Simulation summary

According to r2SCAN, copper germanide (Cu<sub>5</sub>Ge<sub>2</sub>) (R-3m) has a mean Bader charge (Cu) of 0.06 e and a mean Bader charge (Ge) of -0.16 e.